Simulation summary

formula  symmetry  system  theory  result
NbW2CN2  Cm  Ta substituting for Nb, 25% Ta  DFT-PBEsol  unit-cell parameter a 7.568 Å; b-axis lattice constant 2.900 Å; c-axis lattice parameter 5.780 Å; avg. dopant–NN distance (6 neighbors) 2.198 Å; lattice volume change on a per-atom basis 0.045 %
TiTaSi₄  C2/m  -  DFT-PBE  unit-cell parameter a 13.79 Å; b-axis lattice constant 3.558 Å; c-axis lattice parameter 7.196 Å; crystallographic density Dx 6.415 g/cm³; average nearest-neighbor distance 2.509 Å; lattice angle β of the conventional cell 90.07 deg